Calculations on Ta$_{2}$Si$_{3}$Ge (Amm2) with SCAN+rVV10 (remark: doubtful: it includes the strain energy of another functional's geometry) yield an energy of mixing from TaGe2 and TaSi2 in the I4/mmm structure of 10.58 meV/atom.
With r2SCAN, we obtain for IrCoGe$_{2}$ (iridium cobalt germanide) (Fm$\bar{3}$m) a density of states within about 0.4 eV of the Fermi level of 0.316 states/eV per atom, a spin polarisation near the Fermi level of 22.10 % and a largest spin moment on one atom of 1.530 μB.
With r2SCAN, we obtain for a (110)-cut slab of Fe$_{5}$O$_{8}$ (iron oxide) (ca. 10 Å thick, outermost oxygen exchanged for sulfur) a magnetic moment of 1.54 μB/atom.
Calculations on an iron dopant on a nickel site (site 3 of 4) in Pt-Ni compound Pt$_{3}$Ni$_{4}$ (R3m) (25% Fe doping) with PBEsol+DMFT yield a largest lasting moment of a d shell in the paramagnet of 2.546 μB and a largest instantaneous moment of a d shell of 2.788 μB.
With PBEsol, we obtain for a (100) slab of Pd$_{7}$InGe$_{2}$ (palladium indium germanide) (I4/mmm) (6.0 Å thick) (remark: doubtful) a density of states within about 0.2 eV of the Fermi level of 0.378 states/eV per atom.
With r2SCAN, we obtain for BaMgPF(101) surface (P4/nmm) (7.8 Å thick) a surface energy of 0.77 J/m2.
Calculations on Ba$_{2}$CaRuO$_{6}$ (barium calcium ruthenium oxide) (I4/m) with PBEsol (remark: not the ground state) yield a density of states within about 0.4 eV of the Fermi level of 0.413 states/eV per atom, a spin polarisation near the Fermi level of 58.75 %, a shear modulus (Hill average) of 40.94 GPa, a Young's modulus (Hill average) of 110.4 GPa, an elastic constant C11 of 192.0 GPa and an elastic constant C12 of 94.72 GPa.
Calculations on PbSn$_{2}$ZnSe$_{3}$S (P1) with PBEsol yield a lattice constant a of 4.074 Å, a lattice constant b of 6.875 Å, a lattice constant c of 8.058 Å, a density of 6.136 g/cm³, a mean distance to the nearest neighbour of 2.580 Å and a mean distance from S to its nearest neighbour of 2.419 Å.